| compound | symmetry | system | functional | remark | result |
|---|---|---|---|---|---|
| amorphous HfO2 on amorphous SiO2 | - | Hf atom (bonded to 7 O at 1.96 to 2.40 Å; bonded to the added O; 0.1 Å into the amorphous SiO2 from the interface) at interstitial O (charge -2; 1.4 Å into the amorphous SiO2 from the interface) in a stack | PBEsol ΔSCF on HSE06 geometries | atoms' shifts narrowly missed their lab check; one small model of the interface; includes a wider rearrangement of the stack; the frozen core made Hf's shifts 21% too large in test molecules; includes this model's interface dipole | core-level Hf 4f binding-energy shift (relative to the mean line inside the amorphous HfO2 without the defect) 0.11 eV; initial-state part of the Hf 4f shift (relative to the mean line inside the amorphous HfO2 without the defect) -0.10 eV; final-state (screening) part of the Hf 4f shift (relative to the mean line inside the amorphous HfO2 without the defect) 0.21 eV |
| monoclinic HfO2 | P21/c | Ba on Hf's site next to S on O's site, charge -2, on the O site with 3 Hf at 2.04 to 2.14 Å, atom: Hf with 6 O at 2.02 to 2.25 Å and 1 S at 2.44 Å, 2.4 Å from the defect | HSE06 ΔSCF on r2SCAN geometries | such values missed their lab check, which had only other elements; the frozen core may make Hf's shifts 10 to 20% too large | core-level Hf 4f binding-energy shift (relative to the perfect crystal) -0.70 eV |